{"formula": "Cu14MnGe", "sg": "#123", "xc": "HSE", "net magnetic moment μ [μB per atom]": 0.28}